{"compound": "Pb3SiO", "space_group": "Pm-3m", "method": "SCAN+rVV10", "E_form [eV per atom]": 0.0}
{"compound": "Mn8Te3Se5", "space_group": "Cm", "method": "rVV10", "remark": "not the ground state", "lowest Γ-point phonon frequency excluding acoustic modes (imaginary reported as negative) [cm⁻¹]": 41.26}
{"compound": "Y2Sc2BiTe3", "space_group": "Cmmm", "method": "r²SCAN", "lattice parameter a [Å]": 8.589, "b-axis length [Å]": 12.19, "c-axis lattice parameter [Å]": 4.294, "crystal density [g cm⁻³]": 6.350, "average distance from each atom to its closest neighbor [Å]": 3.030}
{"compound": "Hf7AlC2N2", "space_group": "Pmm2", "system": "+1.5% biaxial strain in the (001) plane", "method": "PBEsol", "density of states within about 0.4 eV of the Fermi energy [states/eV per atom]": 0.490, "strain energy Es [meV atom⁻¹]": 8.631, "average in-plane stress (tensile positive) [GPa]": 5.957}
{"compound": "AlNb2Mo", "space_group": "P4/mmm", "method": "r²SCAN", "theoretical band gap [eV]": 0.0}
{"compound": "InAlS2", "space_group": "Pnma", "method": "HSE06", "theoretical direct band gap [eV]": 1.720}
{"compound": "Fe5Sn4Si", "space_group": "P4/mmm", "method": "rev-vdW-DF2", "theoretical band gap [eV]": 0.0}
{"compound": "CuAg", "space_group": "Pmma", "method": "HISS", "theoretical band gap [eV]": 0.0}